DFT results

Crystal  Method  Length of the reacting Pt–C bond in the first reactant [Å]  MBO(Pt–C) for the reacting bond in the first reactant  Hirshfeld charge of Pt in the first reactant [e]  r_Si–Si (reacting bond, reactant 2) [Å]  Mayer bond order (MBO) of the second reactant's reacting Si–Si bond  q_Hirshfeld(Si) at the reaction site in reactant 2 [e]
gas-phase conversion of Pt(CH3)2(CO)2 to Pt(SiH3)(CH3)(CO)2 via silylation by Si2H6 with release of SiH3CH3  ωB97X-D3(BJ)  2.09  0.88  0.27  2.33  0.95  0.2